First-principles data

[HSE] zinc-blende AlAs in F-43m, interstitial F, in the lowest form on its migration path (remark: not checked against measurements): lowest principal value of the elastic dipole tensor for q = -1, E_F = E_VBM (positive = expansive) = 0.1 eV, intermediate principal value of the elastic dipole tensor (positive = expansive) for charge state -1, Fermi level at the VBM = 2.8 eV, largest principal value of the elastic dipole tensor in charge state -1 with the Fermi level at the VBM (positive for lattice expansion) = 3.7 eV
[optB88-vdW//rev-vdW-DF2] NHNH/Mo(111) (remark: the same calculation in rev-vdW-DF2 missed its lab check on binding energies): harmonic-oscillator adsorption free energy at 10 Pa, 200 °C = -1.72 eV, harmonic-oscillator adsorption free energy at 10 Pa, 300 °C = -1.46 eV, harmonic-oscillator adsorption free energy at 10 Pa, 400 °C = -1.21 eV
[optB88-vdW//r2SCAN+rVV10] amorphous SiO2 with 4.1 OH per nm², reaction O-[C2H6ClSi]* + MoCl5 → O-MoCl4* + [C2H6ClSi]Cl at a full inhibitor layer of dichlorodimethylsilane (bound by SiMe2Cl2 + H* → SiC2H6Cl* + HCl; 2.8 per nm²), less one molecule per cell,, 1.45 nm² cell (remark: not checked against measurements; one patch of a glass that a learned potential made; the slab has a lower form): reaction energy with the products still adsorbed, referenced to the separated reactants = -0.02 eV, reaction energy including product desorption, relative to the separated reactants = 0.03 eV
[HSE] nitrogen-on-oxygen substitutional defect in InGaZnO4 (amorphous, low density, 5.53 g/cm³) (remark: a learned potential made the glass; not checked against measurements, and a related check on crystals missed; a single hole may be bound too weakly): standard deviation over sites of the effective correlation energy U = 0.72 eV
[RPBE//rev-vdW-DF2] surface step [Al(C2H5)2(acac)]_ads → [Al(C2H5)2]_ads + [acac]_ads on the Al/Ir-terminated (110) facet of IrAl, acac: acetylacetonate (remark: a bond is so stretched that an adsorbate may be little more than its pieces; the barrier may be far too high, as the path may not begin at the reactant's lowest pose; the reactant is unbound in this method, so this means little): energy barrier for the surface reaction from the adsorbed initial state = 0.41 eV
[HSE] La_Hf in the W(110)/a-HfO2/W(110) stack with 6.2 excess O per nm², 9.1 Å from the electrode's outer plane at interface 2, in the amorphous HfO2, at a site bonded to 7 O, 8.8×10¹³ per cm² (remark: one site in one model; includes a wider rearrangement of the stack; a hybrid's energy for a metal is a doubtful reference; not checked against measurements): defect formation energy with E_F fixed at the electrode's Fermi level and bulk dhcp La and hcp Hf as reservoirs = -1.12 eV
[r2SCAN+rVV10] one Sb atom on free-standing pristine hexagonal bilayer SiO2, where it lands, in a periodic sheet of 84 atoms: top filled electronic level, measured from the vacuum level on the side where the atom sits = -5.74 eV, lowest unoccupied level relative to vacuum on the atom side = -2.99 eV
[harmonic transition-state theory on RPBE//rev-vdW-DF2] dissociation of adsorbed RuO(CH2CHCH2) into adsorbed Ru(CH2CHCH2) and O on Ru(0001): log10 k_f(200 °C) in s⁻¹ = 12.5, log10 k_f(300 °C) in s⁻¹ = 12.7, log10 k_f(400 °C) in s⁻¹ = 12.8, log10 of the reverse rate constant in s⁻¹ at 300 °C, per site at unit coverages = 6.8
[rev-vdW-DF2] Ni31Si12 in P321: d_min(Ni-Ni) = 2.377 Å, nearest Ni–Si separation = 2.240 Å
[B2GP-PLYP-D3(BJ)//ωB97X-D3(BJ)] gaseous RuOI2, name: diiodooxoruthenium (remark: not checked against measurements; probably a little low, as the bonds to iodine come out too short): E(neutral) − E(anion) at the anion's equilibrium geometry = 3.02 eV
[rev-vdW-DF2 on r2SCAN+rVV10 geometries] Re (single atom) / free-standing pristine 1L 1T-HfSe2 (remark: not checked against measurements): out-of-plane migration barrier through the layer from the landing site = 1.13 eV
[r2SCAN-D4/SMD//B3LYP-D4] aqueous reaction Si(NH2)2F-NHSiH3 + HF + H3PO4 (Si–N cleavage, silicon nitride cluster model), 3 further explicit waters, etchant at 1 mol/L, its parts already together, associative path (remark: this method missed its lab check; probably overstates the barrier, as another protonated group would leave first; ωB97M-V's Si-N barriers are far below those from measured etch rates): maximum Gibbs energy rise from the reactants or any minimum to a later transition state at 25 °C = 35.4 kJ/mol, log₁₀(k_TST/s⁻¹) per bond (25 °C, [preassociated etchant] = 1 M) = 6.6
[r2SCAN+rVV10] bare Si-Co-Si-terminated CoSi2(111) surface, butanethiol adsorbed, 1.10 nm² cell (remark: not checked against measurements): energy change on adsorption of the intact molecule (negative if bound) = -1.29 eV
[rev-vdW-DF2] Ru(dmbd) adsorbed on Ru/Si-terminated CsCl-type RuSi(110), dmbd: 2,3-dimethylbutadiene (remark: this method missed its lab check): formation energy (reference species: Ru(s), CH4(g), H2(g)) = 5.04 eV
[r2SCAN+rVV10] AlCl3 adsorbed on bare monoclinic HfO2(-111), coverage 0.76 per nm², intact (remark: not checked against measurements; counts from the monomer, though the vapour can be largely dimers): adsorption energy (negative if bound) = -3.60 eV
[PBE0-D3(BJ)//ωB97X-D3(BJ)] gas-phase dissociative ionization e⁻ + InMeEt → InMe⁺ + C2H5 + 2 e⁻ (remark: not checked against measurements): thermochemical threshold E_th(0 K) = 8.17 eV
[r²SCAN] amorphous In-Ga oxide (In:Ga = 1:2), Ga atom (neighbours O at 1.82, 1.86 and 1.95 Å; H at 1.58 Å; nearest metal Ga at 2.91 Å; 1.58 Å from the defect) at an O vacancy holding one H (charge 0; as H on metal; the missing O was bonded to 2 Ga; nearest metals Ga at 1.6 Å, Ga at 1.9 Å, Ga at 2.6 Å, In at 3.2 Å and Ga at 3.5 Å) (remark: not checked against measurements; a learned potential made the glass; it may ionize in a larger cell; this method's Ga and In couplings were 30 to 70% too small in two measured radicals; the isotropic part lacks core polarization; this form is never the stable one in HSE06): isotropic average Tr(A)/3 of the ⁶⁹Ga hyperfine tensor = -165 MHz, smallest-magnitude principal component of the ⁶⁹Ga HFC tensor = -140 MHz, ⁶⁹Ga hyperfine tensor eigenvalue of second-largest magnitude = -176 MHz, ⁶⁹Ga hyperfine principal value (largest in magnitude) = -180 MHz
[r2SCAN+rVV10//rev-vdW-DF2] H atom transfer from adsorbed CH3CCHCCH3 to the Al-terminated θ-CuAl2(001) surface, leaving CH3CCHCCH2* (remark: not checked against measurements): ΔE_r (each adsorbed species calculated separately) = 0.16 eV
[scalar-relativistic LDA] neon–arsenic neutral-atom pair in isolation, lowest electronic state found, relative to the separate atoms (remark: not checked against measurements): V(r = 2.8 Å) = 0.024 eV, V(r = 3 Å) = -0.012 eV, V(r = 3.25 Å) = -0.025 eV
[transition-state theory on optB88-vdW//r2SCAN+rVV10] bare W(110), reaction SiH3(NiPr2) → SiH2(NiPr2)* + H* (SiH3(NiPr2) = (diisopropylamino)silane) at a full inhibitor layer of butanethiol (bound by BuSH → C4H9* + S* + ½ H2; 2.7 per nm²), 1.48 nm² cell, gas at 10 Pa (remark: not checked against measurements; a higher saddle may lie on the way; the inhibitors move aside, over an unknown barrier; with estimated vibrations): common logarithm of the net per-site reaction rate in s⁻¹ at 150 °C, competition from other reactions ignored = 4.3, common logarithm of the net per-site reaction rate in s⁻¹ at 250 °C, competition from other reactions ignored = 4.3, common logarithm of the net per-site reaction rate in s⁻¹ at 350 °C, competition from other reactions ignored = 4.3
[harmonic transition-state theory on r2SCAN+rVV10//rev-vdW-DF2] loss of one H atom from adsorbed CH3NC(CH3)N to the surface, forming CH3NC(CH2)N* and H*, on Al-terminated RuAl(100) (remark: the same calculation in rev-vdW-DF2 missed its lab check on barriers; the program warned about an electronic state): log10 k_f(200 °C) in s⁻¹ = 0.2, log10 k_f(300 °C) in s⁻¹ = 2.2, log10 k_f(400 °C) in s⁻¹ = 3.7
[r²SCAN] polar orthorhombic (Pca21) ZrO2 with Ge on 6.25% of the cation sites, (111) film at -1% biaxial strain, one quasi-random Zr30Ge2O64 cell, single domain, axis 1 the long one and 3 along the polarization as counted from fluorite (remark: not checked against measurements): effective thin-film piezoelectric coefficient d33,f (substrate-clamped, along the surface normal) = -6.78 pm/V
[CCSD(T)//PBE0-D3(BJ)] gas-phase reaction Al(CH2CHCH2)(N(CH3)2)2 → AlH(CH2CHCH2)(N(CH3)2) + CH3NCH2 (remark: not checked against measurements): ΔH_rxn at 298 K = 165.9 kJ/mol
[ωB97X-D3(BJ)] the transition state of the gas-phase protolysis Ir(acac)(CO)2 + HCOOH → Ir(HCOO)(CO)2 + Hacac, singlet path; Hacac: acetylacetone (enol), acac: acetylacetonate: r_H–O (forming bond) = 1.18 Å, H–O Mayer bond order (forming bond) = 0.53
[HSE] Lu3Pt4 in R-3, r2SCAN structure: ρ₀λ product along a (constant mean free path approximation) = 25.0 ×10⁻¹⁶ Ω m², (ρ₀λ)_c, constant mean free path = 23.2 ×10⁻¹⁶ Ω m², ratio λ/⟨σ⟩ of mean free path to direction-averaged conductivity (constant λ) = 24.4 ×10⁻¹⁶ Ω m²
[r2SCAN with a full core hole] amorphous In-Ga-Zn oxide (In:Ga:Zn = 4:2:3), O atom (neighbours In at 2.01 Å (which has 4 O), In at 2.17 Å (6 O), In at 2.30 Å (6 O), Zn at 2.32 Å (5 O); 2.28 Å from the defect) at an O vacancy (charge +2; the missing O was bonded to 2 In and 1 Zn; nearest metals Zn at 2.0 Å, In at 2.4 Å, In at 2.6 Å, In at 3.1 Å and Zn at 3.1 Å), 1 eV broadening, energy scale calibrated to ZnO's measured peak (remark: such values missed their lab check; a learned potential made the glass): O K-edge absorption onset at a cross section of 0.25 Mb = 530.60 eV, centroid energy of the O K-edge absorption spectrum between 528 and 548 eV = 538.13 eV, energy of the 1st of 3 peaks in the oxygen K-edge X-ray absorption spectrum = 533.8 eV, position of the 2nd of 3 oxygen K-edge absorption peaks = 537.2 eV, O K-edge XANES peak position (peak 3 of 3) = 540.9 eV
[LAK on r2SCAN geometries] heavily selenium-doped InAs (F-43m, 1.1×10²¹ dopant atoms/cm³ on 6.25% of the arsenic sites), periodic array of neutral dopants, at the undoped r2SCAN+rVV10 lattice, no spin-orbit coupling (remark: the same calculation in HSE06 missed its lab check; the sampled k-points may miss some valleys): blue shift of the absorption edge of the undoped host at the same electron concentration in jellium = 1.411 eV, electron effective mass from the plasma frequency (undoped host in jellium, same n) = 0.270 m_e, bare free-carrier plasmon energy of the impurity-free host with the same number of added electrons in jellium = 2.38 eV
[PBEsol on r2SCAN geometries] extra Cu atom in borosilicate glass with four B to 15 Si, charge +1, mean over cells (remark: not checked against measurements; the glass is a bond-switching model): overall barrier to travel 10 Å from the most stable position = 0.70 eV
[r2SCAN+rVV10] cluster of 6 Ag atoms on the bare ZrN(100) surface, lowest flat-lying form: minimum intra-cluster Ag-Ag bond length = 2.72 Å, shortest bond length to surface N = 2.89 Å, total Bader charge of the cluster = -1.64 e, Hirshfeld-partitioned net spin moment on the supported cluster = 0.0 Bohr magnetons, adhesion energy relative to the free cluster frozen in its supported geometry (positive = bound) = 6.82 eV
[PBE0-D3(BJ)//ωB97X-D3(BJ)] gas-phase dissociative electron attachment e⁻ + SnMe2I2 → SnMeI2 + CH3⁻ (remark: not checked against measurements): thermochemical threshold E_th(0 K) = 2.75 eV
[B2GP-PLYP-D3(BJ)//ωB97X-D3(BJ)] fragmentation of an isolated Si(NH2)2 molecule into Si(NH2)⁻ and NH2 upon electron attachment (remark: not checked against measurements; a ground state's spin is unsure): thermochemical threshold E_th(0 K) = 4.27 eV
[r²SCAN] amorphous Ga-Zn oxide (Ga:Zn = 1:1), O atom (bonded to 2 Ga and 1 Zn; 3.12 Å from the defect) at an O vacancy holding one H (charge -1; as H on metal; the missing O was bonded to 1 Ga and 3 Zn; nearest metals Ga at 1.5 Å, Zn at 1.7 Å, Zn at 1.8 Å, Zn at 2.0 Å and Ga at 3.3 Å) (remark: not checked against measurements; a learned potential made the glass; metals trap two of the electrons, and in HSE06 such forms are almost never as stable as charge +1; without the cell's charged background, about 0.2 eV higher per unit of positive charge; with the core hole its sign may differ): O 1s XPS binding energy shift (initial-state approximation) referenced to the mean of all O sites in the defect-free film = -0.04 eV, defect-induced initial-state shift in the O 1s binding energy of the same atom = -0.06 eV